Calculated properties

[HSE06] MgCu2P2O8 (space group P1), neutral P-on-Cu antisite (site 2 of 2), 26-atom cell (remark: doubtful): calculated widest band gap in the vicinity of the Fermi level = 2.799 eV
[B1WC] cinnabar-type CdTe (space group No. 152), Zn_Cd defect, on 1 of 12 sublattice sites: calculated widest band gap in the vicinity of the Fermi level = 0.823 eV, calculated ε(lowest unoccupied) − ε(highest occupied) = 0.823 eV; vs observed: undoped CdTe (cubic, F-43m): band gap = 1.45 eV